Calculated properties

[hybrid DFT (HSE06)] KLiTlCl3 (space group P21/m): computed VBM–CBM gap = 4.77 eV
[hybrid DFT (HSE06)] GeSb2Se4 (space group R-3m): computed VBM–CBM gap = 0.41 eV
[DFT (r2SCAN)] La2NiRh3Si4 (space group P-4m2): computed VBM–CBM gap = 0.00 eV
[hybrid DFT (HSE06)] Na2Pb3NpS6 (space group C2/m): computed VBM–CBM gap = 2.08 eV
[r²SCAN+rVV10] RbSnSb (space group R3m): computed VBM–CBM gap = 0.65 eV
[hybrid DFT (HSE06)] Ba3MnU2S9 (space group P-3m1): computed VBM–CBM gap = 1.75 eV
[DFT (r2SCAN)] GaCr3HfSe8 (space group R3m): computed VBM–CBM gap = 0.73 eV
[hybrid DFT (HSE06)] TlCuGaF6 (space group C2): computed VBM–CBM gap = 4.12 eV
[DFT (r2SCAN)] Lu2FeB6 (space group Pbam): computed VBM–CBM gap = 0.00 eV
[DFT (r2SCAN)] CrAl5 (space group R-3c): computed VBM–CBM gap = 0.00 eV
[hybrid DFT (HSE06)] K2PaBr2Cl4 (space group I4/mmm): computed VBM–CBM gap = 3.33 eV
[hybrid DFT (HSE06)] K2TiOS2 (space group C2/c): computed VBM–CBM gap = 2.56 eV
[DFT (r2SCAN)] Y3Pd4Ge6 (space group P21/m): computed VBM–CBM gap = 0.00 eV
[DFT (r2SCAN)] MnPt6Zn5 (space group Cmmm): computed VBM–CBM gap = 0.00 eV
[hybrid DFT (HSE06)] ZnFeSiO4·H2O (space group Cc): computed VBM–CBM gap = 2.97 eV
[hybrid DFT (HSE06)] CsKZrSe3 (space group C2/c): computed VBM–CBM gap = 2.40 eV
[hybrid DFT (HSE06)] KCeAgSe3 (space group P21/m): computed VBM–CBM gap = 1.08 eV
[DFT (r2SCAN)] VCrB3 (space group Cmcm): computed VBM–CBM gap = 0.00 eV
[DFT (r2SCAN)] Ni5Rh6Ir (space group Cmmm): computed VBM–CBM gap = 0.00 eV
[hybrid DFT (HSE06)] ordered CoSe1.5S0.5 (space group C2/m): computed VBM–CBM gap = 0.00 eV
[DFT (r2SCAN)] Sc6Rh2O (space group P21/c): computed VBM–CBM gap = 0.00 eV
[hybrid DFT (HSE06)] CuMnP2Se6 (space group C2): computed VBM–CBM gap = 0.13 eV
[hybrid DFT (HSE06)] (NO2)BiF6 (space group Cmmm): computed VBM–CBM gap = 5.07 eV
[hybrid DFT (HSE06)] BiMnGeO5 (space group C2/c): computed VBM–CBM gap = 3.05 eV